Calculations on fergusonite LaNbO4 with DD-r2SCANH with spin-orbit coupling yield a difference between the lowest direct and fundamental band gaps (E_dir − Eg) in DD-r2SCANH of 0.07 eV. With DD-r2SCANH with spin-orbit coupling, we obtain for Cu2Cd2Zn5GeS10 (Pmm2) a difference between the lowest direct and fundamental band gaps (E_dir − Eg) in DD-r2SCANH of 0.00 eV. Calculations on hexagonal KF (P6_3/mmc, #194) with DD-r2SCANH yield a difference between the lowest direct and fundamental band gaps (E_dir − Eg) in DD-r2SCANH of 0.00 eV. With DD-r2SCANH, we obtain for Si6C6H7 (Cc) a difference between the lowest direct and fundamental band gaps (E_dir − Eg) in DD-r2SCANH of 0.13 eV. With DD-r2SCANH with spin-orbit coupling, we obtain for WO3 (Amm2) a difference between the lowest direct and fundamental band gaps (E_dir − Eg) in DD-r2SCANH of 1.14 eV. Calculations on cubic InAl3P4 (P-43m, #215) with DD-r2SCANH with spin-orbit coupling yield a difference between the lowest direct and fundamental band gaps (E_dir − Eg) in DD-r2SCANH of 0.00 eV. With DD-r2SCANH with spin-orbit coupling, we obtain for rhombohedral KSb(PO4)2 (R-3, #148) a difference between the lowest direct and fundamental band gaps (E_dir − Eg) in DD-r2SCANH of 0.19 eV. Calculations on tetragonal CuAl2PN4 (I-42m, #121) with DD-r2SCANH with spin-orbit coupling yield a difference between the lowest direct and fundamental band gaps (E_dir − Eg) in DD-r2SCANH of 1.05 eV.